Calculated properties

1. Si-C bond oxidation in Si(OH)2F-CH3 (cluster model of a low-k organosilicate) by HO2⁻, aqueous phase, 1 M etchant, +3 explicit H2O, multi-step oxidation: ωB97M-V/SMD//B3LYP-D4 (remark: this method missed its lab check; the change with temperature is unreliable; probably too high, as this functional overestimates saddles with a long O-O bond) Gibbs energy of activation at 80 °C taken as the largest increase from the reactants or any preceding minimum 128.6 kJ/mol, log10(k_Eyring/s⁻¹) per bond at 80 °C with 1 mol/L etchant -6.1
2. aqueous oxidation of the Si-H bond of Si-H on the dimer of a nine-atom cage cut from Si(100) and capped with H (a cluster model of silicon) by H2O2 with HCl, one-step oxidation mechanism, with 3 additional explicit waters, etchant as a preformed complex at 1 M: ωB97M-V/SMD//B3LYP-D4 (remark: this method missed its lab check; the change with temperature is unreliable; probably too high, as this functional overestimates saddles with a long O-O bond) Gibbs energy of activation at 80 °C taken as the largest increase from the reactants or any preceding minimum 144.1 kJ/mol, decadic logarithm of the Eyring–Polanyi rate per bond in s⁻¹ at 80 °C with the pre-formed etchant complex at 1 mol dm⁻³ -8.5
3. the aqueous cleavage of the Si-O bond of SiF3-OSi(OH)3 (a cluster model of SiO2) by HF, 6 further explicit waters, etchant at 1 mol/L, associative path: ωB97M-V/SMD//B3LYP-D4 (remark: this method missed its lab check; the change with temperature is unreliable) Gibbs energy of activation at 80 °C taken as the largest increase from the reactants or any preceding minimum 36.1 kJ/mol, log10(k_Eyring/s⁻¹) per bond at 80 °C with 1 mol/L etchant 7.5
4. the aqueous cleavage of the Si-O bond of Si(OH)2-O in the ring Si(OH)2O(SiH2O)3 (a cluster model of SiO2) by HO2⁻ (keeping its O-O bond), 3 further explicit waters, etchant at 1 mol/L, associative path: ωB97M-V/SMD//B3LYP-D4 (remark: this method missed its lab check; the change with temperature is unreliable) Gibbs energy of activation at 80 °C taken as the largest increase from the reactants or any preceding minimum 59.2 kJ/mol, log10(k_Eyring/s⁻¹) per bond at 80 °C with 1 mol/L etchant 4.1
5. aqueous H2O2 oxidation of the Si-C bond in a Si(OH)F2-CH3 cluster representing low-k SiCOH, 1 M etchant, +3 explicit H2O, multi-step oxidation: ωB97M-V/SMD//B3LYP-D4 (remark: this method missed its lab check; the change with temperature is unreliable; probably too high, as this functional overestimates saddles with a long O-O bond) Gibbs energy of activation at 80 °C taken as the largest increase from the reactants or any preceding minimum 157.3 kJ/mol, log10(k_Eyring/s⁻¹) per bond at 80 °C with 1 mol/L etchant -10.4
6. aqueous oxidation of the Si-Sb bond of SiH2(OH)-SbH2 (a cluster model of antimony-doped silicon) by H2O2 with HCl, extra explicit H2O: 3, etchant: 1 M and preassociated, oxidation: multistep: ωB97M-V/SMD//B3LYP-D4 (remark: this method missed its lab check; the change with temperature is unreliable; probably too high, as this functional overestimates saddles with a long O-O bond) Gibbs energy of activation at 80 °C taken as the largest increase from the reactants or any preceding minimum 105.0 kJ/mol, decadic logarithm of the Eyring–Polanyi rate per bond in s⁻¹ at 80 °C with the pre-formed etchant complex at 1 mol dm⁻³ -2.7
7. breaking of the Si-Ge bond in a cluster model of SiGe, SiF3-Ge(GeH3)3, on reaction with HF2⁻ in the aqueous phase, 3 additional explicit H₂O, etchant at 1 mol L⁻¹, associative reaction path: ωB97M-V/SMD//B3LYP-D4 (remark: this method missed its lab check; the change with temperature is unreliable; rough, as its top isn't a saddle; ωB97M-V's barriers for Ge and SiGe are far above those from measured etch rates) Gibbs energy of activation at 80 °C taken as the largest increase from the reactants or any preceding minimum 41.7 kJ/mol, log10(k_Eyring/s⁻¹) per bond at 80 °C with 1 mol/L etchant 6.7
8. breaking of the Si-Ge bond in a cluster model of SiGe, SiF3-Ge(SiH3)3, on reaction with OH⁻ in the aqueous phase, 3 additional explicit H₂O, etchant at 1 mol L⁻¹, associative reaction path: ωB97M-V/SMD//B3LYP-D4 (remark: this method missed its lab check; the change with temperature is unreliable; rough, as its top isn't a saddle; ωB97M-V's barriers for Ge and SiGe are far above those from measured etch rates) Gibbs energy of activation at 80 °C taken as the largest increase from the reactants or any preceding minimum 43.8 kJ/mol, log10(k_Eyring/s⁻¹) per bond at 80 °C with 1 mol/L etchant 6.4
9. the aqueous cleavage of the Si-N bond of Si(OSi(OH)3)(OH)2-NHSiH3 (a cluster model of nitride with silica on it) by HF with H3PO4, 3 further explicit waters, etchant at 1 mol/L, its parts already together, associative path: ωB97M-V/SMD//B3LYP-D4 (remark: this method missed its lab check; the change with temperature is unreliable; ωB97M-V's Si-N barriers are far below those from measured etch rates) Gibbs energy of activation at 80 °C taken as the largest increase from the reactants or any preceding minimum 37.2 kJ/mol, decadic logarithm of the Eyring–Polanyi rate per bond in s⁻¹ at 80 °C with the pre-formed etchant complex at 1 mol dm⁻³ 7.4, Gibbs energy of activation at 160 °C taken as the largest increase from the reactants or any preceding minimum 56.6 kJ/mol, decadic logarithm of the Eyring–Polanyi rate per bond in s⁻¹ at 160 °C with the pre-formed etchant complex at 1 mol dm⁻³ 6.1
10. Si-O bond breaking by HF(aq) in SiO2 modeled as a Si(OH)3-OSi(OH)3 cluster, 6 additional explicit H₂O, etchant at 1 mol L⁻¹, associative reaction path: ωB97M-V/SMD//B3LYP-D4 (remark: this method missed its lab check; the change with temperature is unreliable) Gibbs energy of activation at 80 °C taken as the largest increase from the reactants or any preceding minimum 58.4 kJ/mol, log10(k_Eyring/s⁻¹) per bond at 80 °C with 1 mol/L etchant 4.2
11. silicon–bromine bond cleavage by HF in aqueous media on a halogen-etched silicon surface modeled as a Si(SiH3)3–Br cluster, 3 additional explicit H₂O, etchant at 1 mol L⁻¹, associative reaction path: ωB97M-V/SMD//B3LYP-D4 (remark: this method missed its lab check; the change with temperature is unreliable) Gibbs energy of activation at 80 °C taken as the largest increase from the reactants or any preceding minimum 39.0 kJ/mol, log10(k_Eyring/s⁻¹) per bond at 80 °C with 1 mol/L etchant 7.1
12. the aqueous cleavage of the Al-N bond of [Al(OH)3-NH2]⁻ (a cluster model of AlN in an alkali) by HF, 3 further explicit waters, etchant at 1 mol/L, a path on which the metal first binds the new group: ωB97M-V/SMD//B3LYP-D4 (remark: this method missed its lab check; the change with temperature is unreliable; the metal has fewer neighbors than in many solids, so may react far more easily than its film; the metal may hold too few waters; ωB97M-V's barriers on metals are below measured ones) Gibbs energy of activation at 80 °C taken as the largest increase from the reactants or any preceding minimum 12.0 kJ/mol